Simulation summary

Q: What does GGA-PBEsol give for the step along [1-11] on the (110) surface of W [Im-3m] (unreconstructed, one layer high) (remark: the same calculation in r2SCAN+rVV10 missed its lab check)?
A: The isolated-step energy per unit length (extrapolated from terrace widths of 6.4 to 14.2 Å) is 203.3 meV/Å.

Q: What does LDA on rescaled PBEsol geometries give for the open ledge with line direction [11-2] on the (111)-oriented surface of aluminium [Fm-3m, cubic] (not reconstructed, height of one monolayer) (remark: the same calculation in r2SCAN+rVV10 missed its lab check)?
A: The isolated-step energy per unit length (extrapolated from terrace widths of 5.7 to 14.2 Å) is 95.1 meV/Å.

Task: estimate the LDA on rescaled PBEsol geometries result for the [001] step on the (110) surface of nickel monoaluminide [Pm-3m, cubic] (not reconstructed, height of one monolayer) (remark: the same calculation in r2SCAN+rVV10 missed its lab check).
Answer: isolated-step energy per unit length (extrapolated from terrace widths of 6.1 to 14.2 Å) 89.9 meV/Å

Task: estimate the RPBE on rescaled PBEsol geometries result for the step along [1-12] on the (110) surface of Cu [Fm-3m] (unreconstructed, one layer high) (remark: the same calculation in r2SCAN+rVV10 missed its lab check).
Answer: isolated-step energy per unit length (extrapolated from terrace widths of 4.1 to 12.4 Å) 27.4 meV/Å

Q: What does GGA-PBEsol give for the [001] step on the (110) surface of elemental tantalum [Im-3m, cubic] (not reconstructed, height of one monolayer) (remark: the same calculation in r2SCAN+rVV10 missed its lab check)?
A: The isolated-step energy per unit length (extrapolated from terrace widths of 4.6 to 13.9 Å) is 144.9 meV/Å.

Task: estimate the RPBE on rescaled PBEsol geometries result for the [011] step on the (100) surface of iridium [Fm-3m, cubic] (not reconstructed, height of one monolayer) (remark: the same calculation in r2SCAN+rVV10 missed its lab check; not converged with the slab's thickness or the k-mesh).
Answer: isolated-step energy per unit length (extrapolated from terrace widths of 4.1 to 14.9 Å) 47.9 meV/Å